Calculated properties

| formula | symmetry | expt. | theory | remark | net magnetization [μ_B/atom] |
|---|---|---|---|---|---|
| TiSiAs | I4/mmm | - | r²SCAN+rVV10 | - | 0.00 |
| Li₃Mn(CN₂)N | #129 | - | r²SCAN+rVV10 | - | 0.25 |
| RhNbI7 | C2/m | - | r²SCAN+rVV10 | - | 0.00 |
| Eu₂TiTaO₆ | #123 | - | r2SCAN | - | 1.36 |
| Cs2AgInCl6 double perovskite | Fm-3m | - | PBE | - | 0.00 |
| MnRhIr | P4mm | - | r2SCAN | - | 0.00 |
| Rb₂KAuSe₂ | #160 | - | PBEsol | - | 0.00 |
| KNiPS₄ | #140 | - | r2SCAN | - | 0.00 |
| Mn9O10 | P2 | - | r²SCAN+U | - | 0.00 |
| EuB₂O₃F₂ | #157 | - | r²SCAN+rVV10 | the magnetic order is undecided | 0.88 |
| YTiB4 | Cmmm | - | r2SCAN | - | 0.08 |
| CaHBO₃ | #4 | - | HSE06 | - | 0.00 |
| Ca₂MgSi₆ | #164 | - | r2SCAN | - | 0.00 |
| CaHgSn | #186 | - | PBE | - | 0.00 |
| TlCa₂LuO₅ | #36 | - | r2SCAN | - | 0.00 |
| 1T-VCl2 | P-3m1 | - | r²SCAN+rVV10 | - | 0.00 |
| Zr5Al3O | P63/mcm | - | r2SCAN | - | 0.00 |
| CsBr | F-43m | - | r²SCAN+rVV10 | - | 0.00 |
| Ti₅GaSb₂ | #140 | - | r2SCAN | - | 0.00 |
| RhIrZn₂ | #166 | - | r2SCAN | - | 0.00 |
| LaAsSe | Pnma | - | PBE | - | 0.00 |
| TaNF | #14 | - | r2SCAN | - | 0.00 |
| Pr3Si2O8Cl | C2/c | - | r2SCAN | 4f moments left out | 0.00 |
| Ni₃Ga | #194 | Ni3Ga (Pm-3m): saturation moment per atom 0.029 μB (doped with 0.1 at.% Fe; printed per Fe atom, magnetization) | r²SCAN+rVV10 | - | 0.20 |